{"compound": "unsupported 5-cation-layer Hf0.5Zr0.5O2 (-111) slab cleaved from the monoclinic P21/c phase", "system": "Hf and Zr in alternate planes, with 4 × (O added as a peroxide) on each face per 44 Å² cell", "method": "r2SCAN+rVV10", "remark": "the same calculation in HSE06 missed its lab check; the k-mesh can miss a band edge", "bulk-referenced ionization potential on the side with the higher vacuum level [eV]": 8.90, "bulk-based ionization potential (IP) of the surface with lower E_vac [eV]": 8.85}
{"compound": "gas-phase dissociative electron attachment e⁻ + SiMe(OH)3 → Si(OH)3⁻ + CH3", "method": "ωB97M-V//ωB97X-D3(BJ)", "remark": "not checked against measurements", "thermodynamic threshold energy at 0 K [eV]": 2.78}
{"compound": "hydroxylated monoclinic ZrO2(-111) with 4.5 bridging OH nm⁻²", "system": "reaction O-H* + MoCl5 → O-MoCl4* + HCl at a full inhibitor layer of bis(dimethylamino)dimethylsilane (bound by SiMe2(NMe2)2 + H* → SiC4H12N* + C2H7N; 2.3 per nm²), 1.33 nm² cell", "method": "HSE06-D3(BJ)//r2SCAN+rVV10", "remark": "not checked against measurements; a structure isn't fully relaxed; from a constrained structure, not a true saddle; the reference layer relaxed to a lower form", "ΔE‡ relative to the separated reactants [eV]": 2.73, "surface reaction barrier starting from the adsorbed state [eV]": 3.26, "ΔE‡ shift of the TS level by the inhibitor (inhibited − uninhibited, best site on each) [eV]": 5.17}
{"compound": "α-Al2O3", "space_group": "R-3c", "system": "Cl on O's site next to N on O's site, charge 0, atom: Al with 4 O at 1.78 to 2.10 Å, 1 N at 1.90 Å and 1 Cl at 2.28 Å, 1.9 Å from the defect", "method": "PBEsol ΔSCF on r2SCAN geometries", "remark": "such values missed their lab check, which had only other elements", "Al 2p XPS chemical shift relative to the defect-free host [eV]": -0.46}
{"compound": "reaction SiBr* → Br* + Si* on Si-terminated hexagonal MoSi2(10-11)", "method": "rev-vdW-DF2", "Si-Br bond length in the transition state (breaking bond) [angstrom]": 2.72, "magnitude of the TS imaginary frequency with the slab atoms held fixed [cm⁻¹]": 50, "net Bader charge of the adsorbate at the transition state [e]": -0.37, "ZPE correction to the forward barrier [eV]": -0.02}
{"compound": "Ru(0001), with a quarter layer of O in hcp hollows (2×2)", "system": "surface O atom (bonded to Ru, and to Si of the adsorbate; 0.9 Å above the adsorbate-free surface's top heavy atom) beside reacted SiH3(NiPr2) (split into C6H14NSi (on O and Ru) and 3 × H (on Ru)), coverage 0.99 per nm²", "method": "PBEsol ΔSCF on r2SCAN+rVV10 geometries", "remark": "its lab check passed, but had no case like this; other products may be lower", "O 1s core-level binding energy (CLBE, Fermi-level reference, aligned to one measured peak) [eV]": 529.39}
{"compound": "gaseous Zr(MeCp)Me⁺", "system": "cation of: methyl(methylcyclopentadienyl)zirconium", "method": "ωB97M-V//ωB97X-D3(BJ)", "lowest-energy spin multiplicity": 2}
{"compound": "low-density amorphous InGaZnO4 (4.75 g/cm³) containing one interstitial O2 molecule", "system": "at a site beside a void where it rests at charge 0 as a triplet O2 molecule, with O bonded to no metal, and O bonded to Zn at 2.45 Å, Fermi level at the conduction band minimum, against O2 gas", "method": "HSE", "remark": "a learned potential made the glass; not checked against measurements, and a related check on crystals missed; without dispersion; one site in one model", "formation energy in charge state 0 [eV]": -0.03}
{"compound": "molybdenite (MoS2)", "space_group": "P6_3/mmc", "system": "Cr_{Mo}", "method": "HSE", "remark": "this method missed its lab check on levels", "zero-phonon line energy E_ZPL for capture of a hole by the defect with charge -1 [eV]": 0.85, "lattice relaxation energy for hole capture by the -1 charge state [eV]": 0.15, "average phonon energy for hole capture in charge state -1 [meV]": 28, "S (Huang–Rhys, lower bound) for h⁺ capture at q = -1": 5.3, "classical hole capture barrier from the configuration coordinate diagram (initial charge -1) [eV]": 0.85, "emission peak energy for radiative hole capture in charge state -1 [eV]": 0.71}
{"compound": "HfO2(-111) (monoclinic, hydroxylated, 2.3 terminal OH nm⁻² + 2.3 bridging OH nm⁻²)", "system": "surface Hf atom (bonded to 6 O, and to Br of the adsorbate; 2.0 Å below the adsorbate-free surface's top heavy atom) beside reacted HBr (split into Br (on Hf) and H (on O)), coverage 0.76 per nm²", "method": "r2SCAN on r2SCAN+rVV10 geometries", "remark": "other products may be lower", "Hf Bader charge (ground state) [e]": 2.60, "Bader charge of Hf with the core hole (hole charge included) [e]": 2.71}
{"compound": "bare GaN (10-10) substrate", "system": "B atom (in BCl2; bonded to 2 Cl, and to N of the surface) of reacted BCl3 (split into BCl2 (on N) and Cl (on Ga)), coverage 1.01 per nm²", "method": "r2SCAN ΔSCF on r2SCAN+rVV10 geometries", "remark": "not checked against measurements; other products may be lower; less sure, as electrons probably drifted into a level that the hole pulls down", "B 1s binding energy shift relative to B bonded to 3 Cl in gas-phase BCl3 [eV]": -2.36, "B 1s BE shift due to final-state effects, referenced to B with 3 bonded Cl neighbors in BCl3 vapor [eV]": -2.00}
{"compound": "polar o-Hf0.5Zr0.5O2 with 3.12% of the cations replaced by Mg and 1.56% of the O sites left vacant as compensation", "system": "stress-free, one quasi-random Zr16Hf15MgO63 cell", "method": "GGA-PBEsol", "orientationally averaged static dielectric constant, clamped cell": 24.2, "low-frequency dielectric constant along [100], the long axis, at constant strain": 21.0, "ε_b at fixed strain (static)": 26.1, "static dielectric constant along the polar c axis at fixed strain": 25.4}
{"compound": "isolated neutral Ca–Sb diatomic system", "system": "lowest electronic state found, the interaction energy over the bare nuclei's repulsion", "method": "scalar-relativistic r2SCAN", "remark": "not checked against measurements", "φ(r = 2 Å)": 0.000421, "φ(r = 2.2 Å)": 0.000106, "φ(r = 2.4 Å)": -8.73e-05, "φ(r = 2.6 Å)": -0.000215}
{"compound": "2L PtS2 with antiparallel AbC-AcB stacking order", "system": "sites lettered from the bottom, anions in capitals, in an applied vertical field D/ε0, positive upward, atoms held fixed", "method": "r2SCAN+rVV10", "remark": "not checked against measurements", "α_zz/ε_0 (out-of-plane electronic polarizability per area, from the slope of potential step vs. field) [angstrom]": 9.12}
{"compound": "Si_2O≡Si• defect near the interface of the Al-doped HfO2/SiO2/Si(001) stack", "system": "0.6 Å into the Si from interface 1, the upper (001) face of Si against SiO2", "method": "r²SCAN", "remark": "one site in one model; one charge is only metastable; the same calculation in HSE06 failed its lab check", "thermodynamic charge-state transition energy (0/-1) from the top of the silicon valence band [eV]": 0.96}
{"compound": "bare Pt(111)", "system": "one impact of a neutral 6.8 eV Xe atom, incident at 45° from the normal, on a line that passes 0.88 Å from Pt at the top and 1.29 Å from Pt at the top, slab at 0 K, at the moment of the greatest force on the projectile", "method": "r2SCAN+rVV10 on r2SCAN geometries", "remark": "not checked against measurements; one trajectory, not a mean", "potential energy V (zero for the slab at rest with the projectile far away) [eV]": 3.01}
{"compound": "NiSi2", "space_group": "Fm-3m", "system": "unsupported 1.14-nm-thick nanosheet with (110) faces, made, 6 atomic layers, 300 K, current along [1-10]", "method": "RPBE on rescaled r2SCAN geometries", "remark": "not checked against measurements", "Sharvin conductance per unit width [G₀/nm]": 5.73, "ballistic conductance per unit area [×10¹⁵ S/m²]": 0.382, "(G_bal/A)/(G_bal/A)_bulk": 0.642, "σ/σ_bulk (same constant τ)": 0.561}
{"compound": "bare Mo(110)", "system": "reaction AcOH → C2H3O* + O* + H* (in which further bonds part too; AcOH = acetic acid), 1.12 nm² cell", "method": "r2SCAN+rVV10", "remark": "this method missed its lab check on barriers; the adsorbed molecule has a nearly broken bond", "surface reaction barrier starting from the adsorbed state [eV]": 0.53}
{"compound": "Ta", "space_group": "Im-3m", "system": "N_{i}", "method": "RPBE", "remark": "not checked against measurements", "defect formation energy relative to the lowest-energy N site [eV]": 0.00}
{"compound": "Ta(110) substrate with a pseudomorphic Ag coating", "method": "r2SCAN+rVV10", "remark": "this method missed its lab check on wetting", "formation energy per atom of monolayer 1 relative to the unstrained bulk metal (negative = wetting) [eV]": -0.39, "layer 2 addition energy per atom, relative to the equilibrium bulk metal [eV]": -0.12, "layer 3 addition energy per atom, relative to the equilibrium bulk metal [eV]": 0.07, "surface energy change Δγ at 1 ML, with the film metal referenced to its bulk [J/m^2]": -0.82, "first-layer binding energy per atom with respect to isolated gas-phase atoms (positive if bound) [eV]": 3.56, "energy per atom to bury the first monolayer beneath the top substrate layer [eV]": 1.38}
{"compound": "Si", "system": "Ti_{i}, charge +1, spin 3/2, about Td symmetry, nucleus: Ti with 10 Si at 2.47 to 2.77 Å, part of the defect and with the most spin", "method": "DD-PBE0 on HSE06 geometries", "remark": "transition-metal guests' couplings missed their lab check; much of the isotropic part may be the PAW potential's error; the orbital term is left out, and may be large", "⁴⁷Ti isotropic hyperfine coupling constant [MHz]": 10.8}
{"compound": "amorphous SiO2 with 4.1 Si-CH3 per nm²", "system": "etch step (*O)3Si(CH3) + H2O(g) → (*O)3Si(OH) + CH4(g) (H2O replacing CH3), at the Si that starts bonded to O at 1.62, O at 1.64, O at 1.67 and C at 1.85 Å, whose 1.85 Å bond breaks, 1.45 nm² cell", "method": "r2SCAN+rVV10", "remark": "one patch of a glass that a learned potential made; one site of one small amorphous model", "Si-O distance at the transition state (a bond that the reaction forms) [Å]": 1.87, "C-H distance at the transition state (a bond that the reaction forms) [Å]": 1.36, "oxygen–hydrogen separation in the transition state for the bond that breaks [angstrom]": 1.23, "silicon–carbon separation in the transition state for the bond that breaks [angstrom]": 2.22, "ν_imag(TS) (lower bound) [cm⁻¹]": 1127}
{"compound": "heterobilayer with WS2 on top of polar CuInP2Se6", "system": "2×2 on 1×1 cells, the polar layer strained to fit, as the polar layer's dipole switches from away from WS2 to toward it", "method": "optB86b-vdW", "remark": "not checked against measurements", "(E_final − E_initial)/A [meV Å⁻²]": -1.52, "shift of the electrostatic potential in the vacuum above relative to that in the vacuum below [V]": 0.647, "Δ[E_VBM(WS2) − E_VBM(polar layer)] [eV]": -0.289, "shift of the WS2 conduction band minimum relative to that of the polar layer [eV]": -0.328, "variation of the average electric potential at the WS2 atomic positions, measured from the corresponding polar-layer average [V]": 0.313}
{"compound": "CCC(a) → C2(a) + C(a), RhAl(110), Al/Rh termination", "method": "rev-vdW-DF2", "remark": "this method missed its lab check", "activation energy from the adsorbed reactant [eV]": 1.44}